DFT results

Calculations on C20H13BrClN3O (P-1) with r2SCAN+rVV10 yield a nearest neighbours (C–H) of 1.08 Å, a nearest neighbours (C–O) of 1.22 Å, a nearest neighbours (C–N) of 1.31 Å, a nearest neighbours (C–C) of 1.38 Å, a nearest neighbours (C–Cl) of 1.75 Å and a nearest neighbours (C–Br) of 1.90 Å.
With r2SCAN+rVV10, we obtain for Cs2Rb3TlBr6 (C2/m) a nearest neighbours (Rb–Br) of 3.38 Å, a nearest neighbours (Tl–Br) of 3.40 Å and a nearest neighbours (Cs–Br) of 3.52 Å.
Calculations on MgHfPdCu (F-43m) with DFT (r2SCAN) yield a nearest neighbours (Hf–Pd) of 2.77 Å, a nearest neighbours (Mg–Cu) of 2.77 Å and a nearest neighbours (Mg–Pd) of 2.77 Å.
Calculations on RbRu(HF2)F4 (P1) with DFT (r2SCAN) yield a nearest neighbours (H–F) of 1.12 Å, a nearest neighbours (Ru–F) of 1.86 Å and a nearest neighbours (Rb–F) of 2.84 Å.